Computed values

* CoSi₂/Si(110) interface, with Li segregation: r2SCAN interface energy E_int 0.86 J/m2